- β-Si3N4 (0001) facet functionalized with NH2 at 6.0/nm² and NH at 6.0/nm², surface N atom (bonded to 2 H and Si, and to Hf of the adsorbate; donating 2 H bonds to N; level with the adsorbate-free surface's top heavy atom; one of 2 alike) beside the adsorbed product of the step Hf-N-H* + AlMe3 → Hf-N-AlMe2* + CH4 (earlier: HfCl4 binds at N-H and loses Cl as HCl, then NH3 replaces the grafted group's Cl with NH2, releasing HCl (three times)), adsorbate coverage of 0.67 per nm²: PBEsol ΔSCF on r2SCAN+rVV10 geometries (remark: its lab check passed, but had no case like this; the product may have lower forms) N 1s XPS binding energy referred to the vacuum level of the surface before adsorption and calibrated to a single measured peak 401.90 eV, N 1s relative binding energy (substrate line set to zero) 1.34 eV